V_O + S near the interface of a-Al2O3 on a-SiO2, 0.6 Å into the amorphous Al2O3 from interface 1 / TASK (remark: one site in one model; a metastable level in HSE06; the glass itself may hold the carrier; the same calculation in HSE06 missed its lab check) / transition level above valence band of amorphous Al2O3 (+1/0) 0.56 eV
V_As near the Al2O3/As-terminated In0.5Ga0.5As(001) interface, 9.7 Å into the In0.5Ga0.5As from interface 1, the upper As-terminated (001) face of In0.5Ga0.5As against Al2O3, at a site bonded to 2 Ga + 2 In / HSE06 (remark: one site in one model; one charge is only metastable; this method missed its lab check) / transition level above valence band of amorphous Al2O3 (+2/+1) 3.48 eV / transition level below conduction band of amorphous Al2O3 (+2/+1) 1.96 eV / transition level above valence band of In0.5Ga0.5As (+1/0) 0.76 eV / transition level below conduction band of In0.5Ga0.5As (+1/0) -0.24 eV / transition level above valence band of amorphous Al2O3 (+1/0) 4.82 eV / transition level below conduction band of amorphous Al2O3 (+1/0) 0.62 eV